DFT results

crystal  symmetry  case  method  remark  result
IrRu₅V₂  Amm2, orthorhombic  neutral Ir vacancy (Vac_Ir), cell size N_atoms = 32  r2SCAN+SOC  -  density of states within about 0.4 eV of the Fermi level 1.050 states/eV per atom
HgAg₂GeSSe₃  Cm, monoclinic  Sn incorporated on the Ge sublattice (Sn_Ge), substitution level 1/4  optB88-vdW  doubtful: it includes the strain energy of another functional's geometry  substitution energy -0.11 eV
HfTi7C4N4  R3m  -  revTPSS  doubtful: it includes the strain energy of another functional's geometry  formation energy -1.42 eV/atom
CaGeTe₂  R-3m, rhombohedral  As incorporated on the Te sublattice (As_Te), substitution level 1/14  HSE06  doubtful: it includes the strain energy of another functional's geometry  substitution energy 1.47 eV
ordered CsZn₀.₇₅Cd₀.₂₅As  I-42m, tetragonal  -  PBEsol  -  calculated band gap 0.00 eV
ordered Mg₀.₅Cd₀.₅Se₀.₇₅Te₀.₂₅ (11-20) surface  R3m, rhombohedral  thickness t = 8.7 Å  PBEsol  -  electron affinity 3.94 eV
Rh₄Fe  I4/mmm, tetragonal  -  PBEsol+DMFT  not the ground state  largest lasting moment of a d shell in the paramagnet 2.345 μB; largest instantaneous moment of a d shell 2.715 μB
GdS2  P21/c  Bi substituting for S (next to 5 Gd), 1 in 16  r2SCAN  doubtful: the run may have ended in a false, metastable or unconverged electronic or spin state  net spin moment of the cell 57 μB
ordered Mg₀.₄Cd₀.₄Hg₀.₂Te  C2, monoclinic  -  HSE06  -  calculated widest gap near the Fermi level 1.839 eV; calculated gap between filled and empty levels 1.839 eV
Ti4Rh5Cu  P4/mmm  Ni substituting for Cu, 1 in 4  PBEsol  -  substitution energy 0.31 eV
AlB2-type niobium diboride  -  N incorporated on the B sublattice (N_B), substitution level 1/16  HSE06  -  density of states within about 0.4 eV of the Fermi level 0.313 states/eV per atom
ordered Sn₀.₂₅Si₀.₇₅O₂  P3m1, trigonal  -  MS2  doubtful: the cell and its end members may not have kept one structure  energy of mixing from SiO2 and SnO2 in the P63/mmc structure 65.51 meV/atom
Hf3Si2  P4/mbm  Sb substituting for Si, 1 in 12  AM05  doubtful: it includes the strain energy of another functional's geometry  substitution energy 1.36 eV
TaTl₂Cl₆  P-3m1, trigonal  -  LDA  -  density of states within about 0.4 eV of the Fermi level 0.635 states/eV per atom
α-zinc orthovanadate  -  Ag incorporated on the vanadium sublattice (Ag_V), substitution level 1/4  r2SCAN  -  lattice constant a 6.072 Å; lattice constant b 11.74 Å; lattice constant c 8.350 Å; mean distance from the doped site to its 4 nearest neighbours 2.052 Å; change in volume per atom 3.357 %
TiWRu3Co3  P4mm  Hf substituting for Ti, 1 in 4  r2SCAN  -  lattice constant a 3.713 Å; lattice constant c 7.444 Å; mean distance from the doped site to its 12 nearest neighbours 2.715 Å; change in volume per atom 1.129 %
Ga₂ZnAg₄Ca (10-10) surface  R-3m, rhombohedral  thickness t = 6.4 Å  HSE06  -  work function 3.61 eV
In₃Y₉N₂  P-3m1, trigonal  Cl incorporated on the N sublattice (Cl_N), substitution level 1/4  BEEF-vdW  doubtful: it includes the strain energy of another functional's geometry  substitution energy 1.82 eV
LaRhNiAl2  P4/nmm  -  MACE-MPA-0 (machine-learned potential)  -  elastic constant C44 28.13 GPa; Poisson's ratio (Hill average) 0.346; longitudinal speed of sound in a polycrystal 4.334 km/s; transverse speed of sound in a polycrystal 2.104 km/s; elastic Debye temperature 267.2 K
ordered Sr₀.₅Ca₀.₅PdP  Pmm2, orthorhombic  -  r2SCAN+SOC  -  volume 21.0 Å³/atom
Al₂Ru  I4/mmm, tetragonal  -  r2SCAN  doubtful: two programs disagree under PBEsol  extinction coefficient at 589 nm 0.977
SnCu₂Sc₂ (110) surface  Cmmm, orthorhombic  thickness t = 7.9 Å  PBEsol  -  calculated band gap 0.00 eV
Au₂BaSiSe₄ (001) surface  I222, orthorhombic  thickness t = 12.4 Å  r2SCAN+rVV10  doubtful: it includes the strain energy of another functional's geometry  surface energy 0.43 J/m2
Sr2InRh3Sn4  P-4m2  -  PBEsol  -  density of states within about 0.4 eV of the Fermi level 0.595 states/eV per atom